Calculated properties

According to r2SCAN with half a core hole, an O atom (of a hydroxyl; neighbours Ga at 1.90 Å (which has 5 O), Zn at 2.10 Å (4 O), Zn at 2.13 Å (4 O); H at 0.993 Å; 0.99 Å from the defect) at interstitial H (charge +1; as a hydroxyl; nearest metals Ga at 2.3 Å, Zn at 2.4 Å, Zn at 2.5 Å, Zn at 2.5 Å and Ga at 2.9 Å) in amorphous InGaZnO4 of low density (5.53 g/cm³) (1 eV broadening, energy scale calibrated to ZnO's measured peak) (remark: not checked against measurements; a learned potential made the glass) has a peak cross-section of the O K-edge absorption (the only peak) of 1.90 Mb.